ScFeCo2C [P4/mmm], Al-for-Co substitution (AlCo), substituted fraction x = 1/12 by hybrid DFT (HSE06) (remark: doubtful: it includes the strain energy of another functional's geometry) => ΔE_sub 0.18 eV
LaInZnTe3 [P21/m] by hybrid DFT (HSE06) => computed band gap 1.14 eV
Hf2VS4Te2 [C2/m] by MS-PBEl (remark: doubtful: the run may have ended in a false, metastable or unconverged electronic or spin state) => density of states within about 0.4 eV of the Fermi energy 0.605 states/eV per atom, max. atomic spin moment m_s 0.000 μ_B
Ni6CuAgAl4 [I4/mmm] by LAK => density of states within about 0.4 eV of the Fermi energy 0.468 states/eV per atom
Pt4NiCu4 [I4/mmm] by EAM (force field) => bulk elastic modulus 186 GPa
Pd5Ag [P4/mmm], (101) slab, 10.7 Å slab by hybrid DFT (HSE06) => density of states within about 0.2 eV of the Fermi energy 0.866 states/eV per atom
AgSbS2 [Pnma], Pb-for-Sb substitution (PbSb), substituted fraction x = 1/8 by mBEEF (remark: doubtful: it includes the strain energy of another functional's geometry) => ΔE_sub 0.10 eV
pyrite-type RhO2, (110) slab, 3.4 Å slab by hybrid DFT (HSE06) (remark: doubtful: it includes the strain energy of another functional's geometry) => surface energy 1.51 J m-2